Crystal, System, Method, Result
first intermediate of Si–O bond scission in SiF3-OSiH3 (SiO2 cluster model) by H3PO4 in water, "no further explicit waters, etchant at 1 mol/L, associative path; at this point: adduct", ωB97M-V/SMD//B3LYP-D4, Wiberg bond order between the central Si and the leaving O 0.67; charge of the central Si in Knizia's intrinsic atomic orbital scheme 2.04 e; IAO charge on the leaving O -1.01 e
"third transition state for neutral hydrolysis of the Si-O bond of SiF3-OSiH3, a cluster model of SiO2, in pure water", "no further explicit waters, etchant at 1 mol/L, associative path; at this point: Si-O breaks", ωB97M-V/SMD//B3LYP-D4, Wiberg bond order between the central Si and the leaving O 0.13; charge of the central Si in Knizia's intrinsic atomic orbital scheme 2.10 e; IAO charge on the leaving O -0.87 e
the second transition state in the aqueous cleavage of the Si-O bond of Si(OSiH3)F2-OSiH3 (a cluster model of SiO2) by H3PO4, "3 further explicit waters, etchant at 1 mol/L, associative path; at this point: H transfer", ωB97M-V/SMD//B3LYP-D4, Wiberg bond order between the central Si and the leaving O 0.69; charge of the central Si in Knizia's intrinsic atomic orbital scheme 1.97 e; IAO charge on the leaving O -1.01 e
the third transition state in the aqueous cleavage of the Si-O bond of Si(OH)3-OB(OH)2 (a cluster model of borosilicate glass) by HF with H3PO4, "3 further explicit waters, etchant at 1 mol/L, its parts already together, associative path; at this point: H transfer", ωB97M-V/SMD//B3LYP-D4, Wiberg bond order between the central Si and the leaving O 0.41; charge of the central Si in Knizia's intrinsic atomic orbital scheme 1.94 e; IAO charge on the leaving O -0.78 e
third transition state for Si–O bond cleavage in Si(OH)2F-OSiH3 (SiO2 cluster model) by H3PO4 in water, "no further explicit waters, etchant at 1 mol/L, associative path; at this point: Si-O breaks", ωB97M-V/SMD//B3LYP-D4, Wiberg bond order between the central Si and the leaving O 0.25; charge of the central Si in Knizia's intrinsic atomic orbital scheme 1.97 e; IAO charge on the leaving O -0.85 e
first transition state in the aqueous cleavage of the Si-O bond of Si(OH)3-OSO2OH (a cluster model of SiO2 in sulfuric acid) by water (helped by NH3), "3 further explicit waters, etchant at 1 mol/L, associative path; at this point: Si-O forms", ωB97M-V/SMD//B3LYP-D4, Wiberg bond order between the central Si and the leaving O 0.58; charge of the central Si in Knizia's intrinsic atomic orbital scheme 1.90 e; IAO charge on the leaving O -0.95 e; Wiberg bond index of the forming Si–O bond 0.19
the second transition state in the aqueous cleavage of the Si-O bond of Si(OSiH3)(OH)2-OH (a cluster model of SiO2) by F⁻ with NH4⁺, "3 further explicit waters, etchant at 1 mol/L, its parts already together, associative path; at this point: 2 H transfers", ωB97M-V/SMD//B3LYP-D4, Wiberg bond order between the central Si and the leaving O 0.50; charge of the central Si in Knizia's intrinsic atomic orbital scheme 1.91 e; IAO charge on the leaving O -0.80 e